First-principles data

Formula & Symmetry & Theory & Result \\
\hline
CaRb2P2O6 & R-3m & DFT-r2SCAN & Rb-site Vzz 4.71 ×10²¹ V/m²; Rb quadrupolar asymmetry parameter ηQ 0.00; Rb NQCC (absolute value) 15.2 MHz; highest Rb NQR frequency 7.60 MHz; Ca-site Vzz 1.10 ×10²¹ V/m²; Ca quadrupolar asymmetry parameter ηQ 0.00 \\
AgAsF7 & Pnma & DFT-r2SCAN & Ag-site Vzz 18.3 ×10²¹ V/m²; Ag quadrupolar asymmetry parameter ηQ 0.18; As-site Vzz -3.10 ×10²¹ V/m²; As quadrupolar asymmetry parameter ηQ 0.10; As NQCC (absolute value) 23.3 MHz; highest As NQR frequency 11.7 MHz \\
In2O3 (indium oxide) & R-3 & DFT-r2SCAN & O-site Vzz -4.45 ×10²¹ V/m²; O quadrupolar asymmetry parameter ηQ 0.37; O NQCC (absolute value) 2.76 MHz; highest O NQR frequency 0.806 MHz \\
Zn2PAt & I-42d & r2SCAN+rVV10 & Zn-site Vzz -14.2 ×10²¹ V/m²; Zn quadrupolar asymmetry parameter ηQ 0.33; Zn NQCC (absolute value) 41.9 MHz; highest Zn NQR frequency 12.3 MHz; P-site Vzz 0.54 ×10²¹ V/m²; P quadrupolar asymmetry parameter ηQ 0.00 \\
Rh2HfGe & Cmcm & DFT-r2SCAN & Rh-site Vzz 6.87 ×10²¹ V/m²; Rh quadrupolar asymmetry parameter ηQ 0.44; Hf-site Vzz 15.7 ×10²¹ V/m²; Hf quadrupolar asymmetry parameter ηQ 0.52; Hf NQCC (absolute value) 1280 MHz; highest Hf NQR frequency 266 MHz \\
MnC4N6 & Pnnm & DFT-r2SCAN & Mn-site Vzz 5.56 ×10²¹ V/m²; Mn quadrupolar asymmetry parameter ηQ 0.01; Mn NQCC (absolute value) 44.4 MHz; highest Mn NQR frequency 13.3 MHz; C-site Vzz -2.56 ×10²¹ V/m²; C quadrupolar asymmetry parameter ηQ 0.07 \\
MoZr2 & Cmcm & DFT-r2SCAN & Mo-site Vzz 7.71 ×10²¹ V/m²; Mo quadrupolar asymmetry parameter ηQ 0.31; Mo NQCC (absolute value) 4.10 MHz; highest Mo NQR frequency 1.21 MHz \\
PtLa2BaO5 & P4/mbm & DFT-r2SCAN & Ba-site Vzz -4.58 ×10²¹ V/m²; Ba quadrupolar asymmetry parameter ηQ 0.00; Ba NQCC (absolute value) 26.1 MHz; highest Ba NQR frequency 13.1 MHz; La-site Vzz 8.50 ×10²¹ V/m²; La quadrupolar asymmetry parameter ηQ 0.30 \\